First-principles data

cubic Sc2O3 (space group Ia-3), N on O's site next to a vacancy of O, in its lowest form at each charge | DFT-HSE06 (remark: not checked against measurements) | Ω<sub>rel</sub> for q = +1 with E<sub>F</sub> at the valence-band maximum: 3.8 Å3 | relaxation volume for q = +1, E<sub>F</sub> at the CBM: 5.1 Å3 | lowest (most negative or least positive) strain derivative of the formation energy among defect orientations, (001) biaxial tension, charge state +1, Fermi level at the valence band maximum: -65 meV/% | largest (most positive) strain derivative of the formation energy among defect orientations, (001) biaxial tension, charge state +1, Fermi level at the valence band maximum: -18 meV/% | dE_f/dε for uniaxial stress ∥ [110] (ε > 0 in tension, q = +1, E<sub>F</sub> = E<sub>VBM</sub>, min. over orientations): -45 meV/% | formation energy change per unit tensile strain under [110] uniaxial stress, highest value over orientations, q = +1, E<sub>F</sub> at the valence band maximum: 31 meV/%
wurtzite AlN (space group P6<sub>3</sub>mc), defect pair of Mg replacing Al and Mg replacing Al, in its lowest form at each charge | DFT-r2SCAN (remark: not checked against measurements) | Ω<sub>rel</sub> for q = -1 with E<sub>F</sub> at the valence-band maximum: 9.7 Å3 | relaxation volume for q = -1, E<sub>F</sub> at the CBM: 2.9 Å3 | dE_f/dε_∥ ((001) biaxial strain, tension positive, charge state -1, E<sub>F</sub> = E<sub>VBM</sub>): -379 meV/% | dE_f/dε for uniaxial stress ∥ [100] (ε > 0 in tension, q = -1, E<sub>F</sub> = E<sub>VBM</sub>, min. over orientations): -139 meV/% | formation energy change per unit tensile strain under [100] uniaxial stress, highest value over orientations, q = -1, E<sub>F</sub> at the valence band maximum: -133 meV/%
α-Al<sub>2</sub>O<sub>3</sub>, defect pair of an interstitial H atom and Hf replacing Al, in its lowest form at each charge | DD-r2SCAN (remark: the pair may not be bound; not checked against measurements) | Ω<sub>rel</sub> for q = +2 with E<sub>F</sub> at the valence-band maximum: 16.1 Å3 | relaxation volume for q = +2, E<sub>F</sub> at the CBM: 32.2 Å3 | dE_f/dε_∥ ((001) biaxial strain, tension positive, charge state +2, E<sub>F</sub> = E<sub>VBM</sub>): -157 meV/% | dE_f/dε for uniaxial stress ∥ [100] (ε > 0 in tension, q = +2, E<sub>F</sub> = E<sub>VBM</sub>, min. over orientations): -83 meV/% | formation energy change per unit tensile strain under [100] uniaxial stress, highest value over orientations, q = +2, E<sub>F</sub> at the valence band maximum: -9 meV/%
bixbyite In<sub>2</sub>O<sub>3</sub>, defect pair of W replacing In and N replacing O, in its lowest form at each charge | DFT-r2SCAN (remark: the pair may not be bound; not checked against measurements) | Ω<sub>rel</sub> for q = +4 with E<sub>F</sub> at the valence-band maximum: 9.0 Å3 | relaxation volume for q = +4, E<sub>F</sub> at the CBM: 30.6 Å3 | lowest (most negative or least positive) strain derivative of the formation energy among defect orientations, (001) biaxial tension, charge state +4, Fermi level at the valence band maximum: -138 meV/% | largest (most positive) strain derivative of the formation energy among defect orientations, (001) biaxial tension, charge state +4, Fermi level at the valence band maximum: -63 meV/% | dE_f/dε for uniaxial stress ∥ [110] (ε > 0 in tension, q = +4, E<sub>F</sub> = E<sub>VBM</sub>, min. over orientations): -61 meV/% | formation energy change per unit tensile strain under [110] uniaxial stress, highest value over orientations, q = +4, E<sub>F</sub> at the valence band maximum: 4 meV/%
zinc-blende GaSb (space group F-43m), Cu on Ga's site, in its lowest form at each charge | DFT-r2SCAN (remark: not checked against measurements) | Ω<sub>rel</sub> for q = -2 with E<sub>F</sub> at the valence-band maximum: -8.5 Å3 | relaxation volume for q = -2, E<sub>F</sub> at the CBM: -53.7 Å3 | dE_f/dε_∥ ((001) biaxial strain, tension positive, charge state -2, E<sub>F</sub> = E<sub>VBM</sub>): 32 meV/% | dE^f/dε under [110] uniaxial tension, charge state -2, E<sub>F</sub> = E<sub>V</sub>: 16 meV/%
alpha-quartz SiO<sub>2</sub>, defect pair of an interstitial K atom and Ga replacing Si, in its lowest form at each charge | DFT-r2SCAN (remark: depends on the cell's size; not checked against measurements) | defect relaxation volume for q = 0: 45.6 Å3 | slope of the defect formation energy versus biaxial strain in the (001) plane (tensile positive) for charge state 0: -220 meV/% | dE_f/dε for uniaxial stress ∥ [100] (ε > 0 in tension, q = 0, min. over orientations): -133 meV/% | maximum ∂E<sub>form</sub>/∂ε over orientations, uniaxial tension along [100] with lateral relaxation, charge state 0: -66 meV/%
monoclinic HfO<sub>2</sub> (space group P2<sub>1</sub>/c), defect pair of Ta replacing Hf and Lu replacing Hf, in its lowest form at each charge | DD-r2SCAN (remark: not checked against measurements) | Ω<sub>rel</sub> for q = +1 with E<sub>F</sub> at the valence-band maximum: 1.1 Å3 | relaxation volume for q = +1, E<sub>F</sub> at the CBM: 2.4 Å3
cubic SiC (space group F-43m), O substituting for Si at an intrinsic stacking fault (ISF) on (111), charge 0 | r2SCAN (VASP) | defect relaxation volume away from the fault, in the bulk-like region: 0.0 Å3
HfZrO<sub>4</sub> (space group Pc), defect pair of W replacing Hf and Al replacing Zr, an ordered alloy, in its lowest form at each charge | DFT-r2SCAN (remark: not checked against measurements) | Ω<sub>rel</sub> for q = -1 with E<sub>F</sub> at the valence-band maximum: -4.8 Å3 | relaxation volume for q = -1, E<sub>F</sub> at the CBM: -6.9 Å3
orthorhombic HfAl (space group Cmcm), defect pair of a missing Hf atom and an interstitial N atom | DFT-r2SCAN (remark: only metastable, as the same atoms are lower as a pair) | ΔV<sub>rel</sub>, 192-site supercell: -2.1 Å3 | minimum interatomic distance between the defect atom and Al: 1.99 angstrom | N–vacancy-centre distance: 2.36 angstrom
cubic Ag (space group Fm-3m), Cu substituting for Ag at an intrinsic stacking fault (ISF) on (111) | r2SCAN (VASP) | defect relaxation volume away from the fault, in the bulk-like region: -5.2 Å3
HfSiO4 (space group I41/amd), Al on Si's site next to Ti on Hf's site, in its lowest form at each charge | HSEsol (remark: not checked against measurements) | defect relaxation volume for q = 0: -1.7 Å3
cubic GaP, defect pair of Zn replacing Ga and O replacing P, in its lowest form at each charge | DFT-HSE06 (remark: not checked against measurements) | defect relaxation volume for q = 0: -12.0 Å3 | slope of the defect formation energy versus biaxial strain in the (001) plane (tensile positive) for charge state 0: 75 meV/% | dE_f/dε for uniaxial stress ∥ [110] (ε > 0 in tension, q = 0, min. over orientations): 9 meV/% | maximum ∂E<sub>form</sub>/∂ε over orientations, uniaxial tension along [110] with lateral relaxation, charge state 0: 64 meV/%
diamond-cubic Ge (space group Fd-3m), substitutional Ir atom, in its lowest form at each charge | DFT-HSE06 (remark: the spin is unsure) | Ω<sub>rel</sub> for q = -1 with E<sub>F</sub> at the valence-band maximum: -3.7 Å3 | relaxation volume for q = -1, E<sub>F</sub> at the CBM: -11.8 Å3 | lowest (most negative or least positive) strain derivative of the formation energy among defect orientations, (001) biaxial tension, charge state -1, Fermi level at the valence band maximum: -50 meV/% | largest (most positive) strain derivative of the formation energy among defect orientations, (001) biaxial tension, charge state -1, Fermi level at the valence band maximum: 58 meV/% | dE_f/dε for uniaxial stress ∥ [110] (ε > 0 in tension, q = -1, E<sub>F</sub> = E<sub>VBM</sub>, min. over orientations): -103 meV/% | formation energy change per unit tensile strain under [110] uniaxial stress, highest value over orientations, q = -1, E<sub>F</sub> at the valence band maximum: 55 meV/%
zincblende ZnS, defect pair of Na replacing Zn and Ag replacing Zn, in its lowest form at each charge | DD-r2SCAN (remark: not checked against measurements) | defect relaxation volume for q = 0: 20.6 Å3 | (dE_f/dε_∥)_min over orientations, (001) biaxial strain, tension positive, q = 0: -124 meV/% | largest (most positive or least negative) strain derivative of the formation energy among defect orientations, (001) biaxial tension, q = 0: 2 meV/% | dE_f/dε for uniaxial stress ∥ [110] (ε > 0 in tension, q = 0, min. over orientations): -78 meV/% | maximum ∂E<sub>form</sub>/∂ε over orientations, uniaxial tension along [110] with lateral relaxation, charge state 0: 46 meV/%
ZrSiO4 (space group I41/amd), La on Zr's site next to a vacancy of O, in its lowest form at each charge | DD-r2SCAN (remark: not checked against measurements) | Ω<sub>rel</sub> for q = -1 with E<sub>F</sub> at the valence-band maximum: 12.1 Å3 | relaxation volume for q = -1, E<sub>F</sub> at the CBM: 7.8 Å3 | dE_f/dε_∥ ((001) biaxial strain, tension positive, charge state -1, E<sub>F</sub> = E<sub>VBM</sub>): -222 meV/% | dE_f/dε for uniaxial stress ∥ [100] (ε > 0 in tension, q = -1, E<sub>F</sub> = E<sub>VBM</sub>, min. over orientations): -135 meV/% | formation energy change per unit tensile strain under [100] uniaxial stress, highest value over orientations, q = -1, E<sub>F</sub> at the valence band maximum: -76 meV/%